Computed values

## pristine (0001) facet of β-phase Si₃N₄, surface N atom (bonded to H and 2 Si; 0.3 Å below the adsorbate-free surface's top heavy atom; one of 2 alike) beside reacted SiH3(NiPr2) (split into C6H14NSi (on N and Si), H (on Si) and 2 × H (on N)), adsorbed at a surface density of 0.67 × 10¹⁴ per cm²
PBEsol ΔSCF on r2SCAN+rVV10 geometries results
remark: its lab check passed, but had no case like this; the surface is metastable, as it has a lower form; other products may be lower
N 1s core ionization energy (relative to the vacuum level of the surface with no adsorbate, calibrated using one experimental peak): 403.28 eV
N 1s relative binding energy (substrate line set to zero): 0.47 eV

## amorphous In-Zn oxide (In:Zn = 1:5), H atom (neighbours Zn at 1.73 Å (which has 3 O), In at 1.82 Å (4 O), Zn at 2.16 Å (3 O); nearest O at 2.50 and 2.67 Å) at an O vacancy holding one H (charge -1; as H on metal; the missing O was bonded to 1 In and 3 Zn; nearest metals Zn at 1.7 Å, Zn at 1.9 Å, In at 2.1 Å, Zn at 2.6 Å and Zn at 2.9 Å)
LAK on r2SCAN geometries results
remark: such values missed their lab check, which had only other elements; a learned potential made the glass; it may ionize in a larger cell; metals trap two of the electrons, and in HSE06 such forms are almost never as stable as charge +1
nuclear quadrupole coupling constant C_Q of ²H: -0.043 MHz
quadrupole asymmetry parameter η: 0.82

## pristine molybdenum (110) substrate, Cl atom (bonded to 3 Mo of the surface; one of 3 alike) of reacted NbCl5 (split into Cl2Nb (on Mo) and 3 × Cl (on Mo)), adsorbed at a surface density of 0.89 × 10¹⁴ per cm²
r2SCAN+rVV10 results
remark: other products may be lower
minimum adsorbate–substrate bond length d(Cl–Mo): 2.49 Å
max. Cl-Mo bond length (adsorbate-substrate): 2.63 Å
height above the topmost non-hydrogen atom of the adsorbate-free surface: 1.9 Å

## alpha-TeO2, Er-for-Te substitution
HSE06 results
remark: the host's gap may be too narrow; not checked against measurements; 4f levels left out
double donor level (2+/+) above Ev: 0.94 eV
double donor level (2+/+) below Ec: 3.26 eV
transition level (+/−) above Ev: 0.94 eV
transition level (+/−) below Ec: 3.25 eV

## gaseous ZnCl(NSi2H6), name: chloro(disilylamido)zinc
G0W0@ωB97X-D3(BJ)//ωB97X-D3(BJ) results
ionization energy of occupied level 1, counted from the highest, degenerate levels grouped: 10.1 eV

## (001) face of silicon (2×1 structure, rest of the surface covered with H), band of the Ge-B stretch of BH2 bonded to Ge and Si (mixed with the Si-B stretch of BH2 bonded to Ge and Si; one mode per cell) at the reacting site after the step B2H6(g) → BH3* + BH3(g) (at the two atoms of one dimer (bare Si and bare Ge)), 2.4 nm² surface cell
r2SCAN+rVV10 results
remark: the product may have lower forms
wave number (harmonic): 507 cm^-1
vibrational wavenumber in the harmonic approximation with hydrogen exchanged for deuterium: 476 cm^-1

## V_O with 2 N substituting for 2 adjacent O, near the amorphous SiO₂/amorphous InGaZnO₄ interface, 6.4 Å into the a-InGaZnO₄ from interface 1
TASK results
remark: one site in one model; shallow levels aren't counted; the defect moves or rebonds away from this site; a nearby site is lower; a lower state of another sort isn't counted; includes a wider rearrangement of the stack; a more oxidized form may be more stable
thermodynamically stable charge state with EF at the valence band maximum of amorphous InGaZnO₄: 6 e
stable charge q with the Fermi energy at the amorphous InGaZnO₄ conduction-band edge: 0.00 e

## InGaZnO4 in P2/m, Hf on In's site next to a vacancy of Ga, with its cations ordered, on the In site with 6 O neighbours at a mean 2.19 Å, net spin 1 μB at charge -1 and 0 μB at charge -2
r2SCAN results
remark: from an extrapolated curve; such barriers missed their lab check, and real ones can be far lower
classical hole trapping barrier from configuration-coordinate potential energy curves, defect charge -2 before capture: 0.05 eV

## reaction 0.6071 Mo5Si3(s) + SiH3N(CH3)2(g) → 1.036 MoSi2(s) + 1/4 Si3N4(s) + 2 MoC(s) + 9/2 H2(g)
r2SCAN+rVV10//rev-vdW-DF2 results
remark: not checked against measurements
electronic contribution to the reaction energy: -1.34 eV
ΔG at 200 °C with each gas at 1 bar: -3.61 eV
ΔG at 300 °C with each gas at 1 bar: -3.93 eV
ΔG at 400 °C with each gas at 1 bar: -4.26 eV

## C2H2 adsorbed on Al/Cu-terminated η2-CuAl(001) (axes b < c < a)
r2SCAN+rVV10//rev-vdW-DF2 results
remark: the same calculation in rev-vdW-DF2 missed its lab check
E_ads (negative if bound): -2.07 eV
reaction energy of formation from gaseous CH₄ and gaseous H₂: 2.84 eV

## a-InGaZnO (In:Ga:Zn = 1:1:4), O atom (neighbours Zn at 1.92 Å (which has 4 O), Zn at 1.97 Å (4 O), Zn at 2.03 Å (3 O), Zn at 2.04 Å (4 O); 3.44 Å from the defect) at an O vacancy (charge 0; the missing O was bonded to 4 Zn; nearest metals Zn at 1.6 Å, Zn at 1.9 Å, Zn at 1.9 Å, Zn at 3.0 Å and In at 3.6 Å)
HSE06 on r2SCAN geometries results
remark: such values missed their lab check; a learned potential made the glass; the sign means little, as η is near 1
nuclear quadrupole coupling constant C_Q of ¹⁷O: -1.04 MHz
quadrupole asymmetry parameter η: 0.97

## O at an interstitial site in amorphous In-Ga-Zn oxide (In:Ga:Zn = 3:1:1 at. ratio), site whose q = 0 optimized structure is a peroxide, cation distances 1.99 Å (Zn) and 2.18 Å (In) for one O, 2.15, 2.24 and 2.64 Å (all In) for the other, n-type limit with EF at the CBM, ½O₂ reservoir
r2SCAN results
remark: a learned potential made the glass; not checked against measurements, and a related check on crystals missed; one site in one model; includes a lasting rearrangement of the glass
defect formation energy, q = -2: -0.33 eV

## monoclinic ZrO2 in P21/c, La on Zr's site next to interstitial F, in its lowest form at each charge
HSE06 results
remark: not checked against measurements
minimum eigenvalue of the elastic dipole tensor P(q = -2), electron chemical potential at the VBM (positive for a defect that expands the host): 14.6 eV
middle principal elastic dipole moment at charge -2, Fermi level at VBM (sign convention: positive expands the crystal): 19.2 eV
P_max(q = -2, EF = E_VBM), largest eigenvalue of the elastic dipole tensor (positive = expansion): 26.7 eV

## β2(2×4) GaAs (001) slab with an otherwise bare surface, reaction PH2* + H* → PH* + H2(g) (elimination from an adsorbed fragment; the group's H leaves with the other site's H) at a threefold atom at the trench's edge and the dimer atom that it bears (Ga-PH2 and As-H), 2.55 nm² supercell
r2SCAN+rVV10 results
zero-point energy difference between transition state and initial state: -0.09 eV

## the reaction IrCp(CO)2* → IrCp(CO)* + CO* on Ir(100)
harmonic transition-state theory on optB88-vdW//rev-vdW-DF2 results
remark: the same calculation in rev-vdW-DF2 missed its lab check on barriers; an adsorbate's ring lies on the surface, and has nearly left its metal; it probably has a faster way to split; no saddle, as the path falls straight to the products
log10 of the rate constant of the forward reaction in s⁻¹ at 200 °C: 11.8
log10 of the rate constant of the forward reaction in s⁻¹ at 300 °C: 11.9
log10 of the rate constant of the forward reaction in s⁻¹ at 400 °C: 12.1
log10 kb (s⁻¹ per site, unit coverages) at 300 °C: 7.4

## Ge(111) with a full layer of Cl, one on each top Ge atom, etch step (*Ge)GeCl3 + *Ge-Cl → *Ge-*Ge + GeCl4(g), where the two that stay were already bonded before the step (GeCl4 leaving, with a neighbour's Cl; once the site has reacted with 2 HCl), 1.25 nm² supercell
HSE06-D3(BJ)//r2SCAN+rVV10 with a ωB97M-V cluster correction results
remark: r2SCAN+rVV10 missed its lab check on barriers; includes the strain of a crowded layer; its electronic state is in doubt
largest cumulative energy rise from any state to a later one on the reaction and desorption pathway: 0.65 eV

## non-crystalline GeSe₂, reaction Se-Se + H2S → Se-SH + H-Se of one molecule with one Se-Se bond, at one 2.34 Å bond picked for a low transition state and for a low product, with the attacked Se bonded to 1 Se and 1 Ge, and the leaving Se to 1 Se and 1 Ge at an angle of 101° to the bond, with the molecule beside it, before it reacts
r2SCAN+rVV10 results
remark: a learned potential made the glass
separation between the attacked Se and the departing Se: 2.37 Å
Se···S separation of the attacked centre and the guest molecule's S: 3.08 Å
distance d(S–H) between the molecule's S and the H being transferred: 1.34 Å
internuclear distance r from the migrating H to the leaving-group Se: 5.45 Å

## gas-phase dissociative ionization e⁻ + Se(NEt2)(OH) → Se(OH) + NEt2⁺ (rearranged) + 2 e⁻
r2SCAN-D4//ωB97X-D3(BJ) results
remark: not checked against measurements
thermochemical threshold Eth(0 K): 7.30 eV

## vapor-phase ligand metathesis of PtF₆ with SiH₂Cl₂ giving PtHF₅ and SiHCl₂F
PBE0-D3(BJ)//ωB97X-D3(BJ) results
remark: not checked against measurements; a species has a lower, rearranged form; strong spin-orbit coupling is left out
heat of reaction ΔH at 298 K: -237.1 kJ/mol

## BaF₂ (111), top Ba atom (originally bonded to 7 F) carrying 2 Cl (the surface has 2 F fewer), 1.48 nm² supercell
r2SCAN+rVV10 results
Bader charge of the Ba atom: 1.68 e
overall QTAIM (Bader) charge of the ligands: -1.65 e
outward shift of the Ba atom: 0.02 Å
shortest bond distance from the Ba atom to the surface: 2.58 Å
residual coordination number of the Ba atom to the surface: 5

## free-standing (101̄0) film of 4 cation layers cut from hexagonal (P-3m1) La₂O₃, hkl for a 3.9 × 3.9 × 6.1 Å cell, 2×1 in-plane cell, +5 H₂O per face per 48 Å²
one-shot HSE06 on r2SCAN+rVV10 orbitals and geometries results
remark: not checked against measurements; sensitive to the arrangement of H; the k-mesh can miss a band edge
bulk-referenced electron affinity (average of the two surfaces): 0.80 eV

## cubic Ta in #229, random substitution of tantalum by molybdenum, concentration of 6.0 per 100 host sites
PBEsol results
density: 16.8 g cm⁻³
relative volume difference from the pristine crystal with the same number of sites (uncertain by 0.5 percentage points or more): -0.9 %

## gaseous AlH(iBu), name: hydrido(isobutyl)aluminium
binary-encounter-Bethe (BEB) theory on Hartree-Fock orbitals with an ωB97M-V threshold results
remark: this method missed its lab check
peak value of the total electron ionisation cross-section Q_ion: 14.7 Å²

## HfO₂ (monoclinic, (001) orientation) on SiO₂ (amorphous), Hf atom (bonded to 7 O at 2.04 to 2.48 Å; 4.6 Å from the defect's centre; 1.2 Å into the monoclinic HfO2 from the interface) at interstitial H (charge +1; 0.6 Å into the amorphous SiO2 from the interface) in a stack
PBEsol ΔSCF on HSE06 geometries results
remark: atoms' shifts narrowly missed their lab check; one small model of the interface; the frozen core made Hf's shifts 21% too large in test molecules
defect-induced shift in the Hf 4f binding energy of the same atom: 0.28 eV
initial-state component of the Hf 4f CLS vs. the same atom in the defect-free cell: 0.28 eV
final-state (screening) contribution to the Hf 4f binding energy shift relative to the same atom in the defect-free structure: 0.00 eV

## a-InGaZnO (In:Ga:Zn = 2:1:1), O atom (bonded to 1 In, 1 Ga and 1 Zn; 2.49 Å from the defect) at interstitial H (charge -1; as a hydroxyl; nearest metals Ga at 2.4 Å, In at 2.5 Å, Ga at 2.7 Å, Zn at 2.7 Å and In at 2.7 Å)
r2SCAN results
remark: such values missed their lab check; a learned potential made the glass; metals trap two of the electrons, and in HSE06 such forms are almost never as stable as charge +1; includes a lasting rearrangement of the glass
nuclear quadrupole coupling constant C_Q of ¹⁷O: 5.36 MHz
quadrupole asymmetry parameter η: 0.56

## ordered Hf₀.₅Zr₀.₅O₂ in #7, scandium–yttrium defect pair (ScHf–YHf), polar orthorhombic phase, Hf and Zr in alternate (001) planes, charge -1, spin 1/2, about C1 symmetry, nucleus: Sc with 7 O at 2.05 to 2.32 Å, part of the defect, 2.05 Å from the atom with the most spin
r2SCAN on HSE06 geometries results
remark: not checked against measurements; this charge is never the stable one
⁴⁵Sc quadrupolar coupling constant CQ: 18.3 MHz

## amorphous oxide of Ga and Zn in the atomic ratio 2:1, O atom (neighbours Ga at 1.87 Å (which has 4 O), Ga at 1.90 Å (4 O), Ga at 1.91 Å (4 O); 2.51 Å from the defect) at an O vacancy (charge 0; the missing O was bonded to 2 Ga and 1 Zn; nearest metals Ga at 1.6 Å, Zn at 1.8 Å, Ga at 2.3 Å, Ga at 2.5 Å and Zn at 3.4 Å), 1 eV broadening, energies calibrated against the measured ZnO peak
LAK with a full core hole on r2SCAN geometries results
remark: not checked against measurements; a learned potential made the glass
σ_peak (O K-edge absorption, 1st of 2 peaks): 1.45 Mb
cross section at the 2nd of 2 maxima in the O K-edge NEXAFS: 0.98 Mb

## perovskite-type SrZrO₃ co-doped on the Sr sublattice with 1 Bi and 1 Li per 8 formula units, lowest-energy configuration found, zero stress, space group Pm, pseudocubic axes a ≤ b ≤ c, single-domain response at 0 K and constant strain
PBEsol results
remark: not checked against measurements; the cell is polar, so this may be a frozen ferroelectric's response
large-signal εr (E ∥ c, ±1 MV/cm): 46.9
electric polarisation induced by a 1 MV/cm field in the less polarisable sense of the c axis: 3.91 μC/cm²
stored energy density at 1 MV/cm along c (stiffer field polarity): 1.94 J/cm³
electric polarisation induced by a 1 MV/cm field in the more polarisable sense of the c axis: 4.21 μC/cm²
capacitive energy density at a c-axis field of 1 MV/cm (dielectrically softer polarity): 2.14 J/cm³

## a free-standing (001) film of 6 cation layers cut from monoclinic (P21/c) Hf0.5Zr0.5O2, Hf and Zr in alternate planes, 2×1 cell, bare, doped with 2 La for Hf and 1 O vacancy per 53 Å² cell, dopants in the second cation layer at the face with the lower vacuum level before doping
LDA on r2SCAN+rVV10 geometries results
remark: not checked against measurements; the doped film is only metastable
energy to incorporate lanthanum from hexagonal La₂O₃ while expelling monoclinic HfO₂: 0.395 eV per La
vacuum-level shift on doping at the face where the level was initially higher minus that at the face where it was initially lower: 0.76 eV

## As dangling bond backed by two Ga and one As, near the Al₂O₃/As-terminated GaAs(001) interface, 1.6 Å into the GaAs from interface 2, the lower As-terminated (001) face of GaAs against Al2O3, total charge 0, reaction: As-H + H′2 → As-H′ + HH′
RPBE results
remark: one path at one site in one model; an end point may not be fully relaxed; more than one step, with one saddle converged; the path dips below its end; not checked against measurements
Ea,rev: 0.63 eV

## hexagonal Co in #194, uniaxial strain ⊥ (101̄0), zero transverse strain
PBEsol results
remark: past the first instability in PBEsol
μ_tot (per 2-atom cell, 33% tensile strain): 3.62 μ_B
μ_tot (per 2-atom cell, 36% tensile strain): 3.66 μ_B

## Ni diffusion in Rh (bulk)
PBEsol results
remark: the same calculation in r2SCAN missed its lab check
Em of the Ni–vacancy complex on Rh sites: 1.74 eV